According to r²SCAN, In5Al2GaTe8 (C2) has a density ρ of 5.538 g/cm3, a ⟨dNN⟩ of 2.773 Å, a length of lattice vector a of 12.09 Å, a cell parameter along the b axis of 7.032 Å, a unit cell dimension c of 12.12 Å and a lattice parameter β (conventional cell) of 90.01 degrees.